Simulation summary

the aqueous cleavage of the Hf-O bond of Hf(OH)3-OHf(OH)3 (a cluster model of HfO2) by OH⁻, 3 further explicit waters, etchant at 1 mol/L, hydrolysis
functional: ωB97M-V/SMD//B3LYP-D4
remark: this method missed its lab check; includes the metal's uptake of water; the metal may hold too few waters; forms with a further bridge, which can be much lower, were left out
ΔG(separated reactants → reactant complex) at 25 °C: -151.1 kJ mol⁻¹
Gibbs free energy of activation for Hf–O bond cleavage at 25 °C relative to the separated reactants: -95.5 kJ mol⁻¹
relative Gibbs energy of the post-reaction complex (25 °C, separated reactants as zero): -96.2 kJ mol⁻¹